| Crystal | Symmetry | Case | Method | Remark | Apparent carrier density from the size of the mean Hall coefficient at 295 K [×10²² cm⁻³] | Hall mobility at 295 K per nm of mean free path [cm²/(V s)] |
|---|---|---|---|---|---|---|
| CaZn2Ge2 | I4/mmm | r2SCAN-optimized geometry | HSE06 + Boltzmann transport with a constant mean free path | the same calculation in r2SCAN missed its lab check | 21.7 | 0.114 |